Calculated properties

volume diffusion of manganese in copper by rev-vdW-DF2 (remark: the same calculation in r2SCAN missed its lab check) → migration energy of the substitutional manganese–copper vacancy complex 0.69 eV